Cu2SeBr3 (space group C2/m, #12) | hybrid DFT (HSE06) | largest magnitude of the magnetisation integrated over one Cu-centred atomic sphere 0.34 Bohr magnetons | largest magnitude of the magnetisation integrated over one Br-centred atomic sphere 0.10 Bohr magnetons
Fe3CoPt6 (space group P21/m) | DFT (r2SCAN) | net spin moment 1.44 μB per atom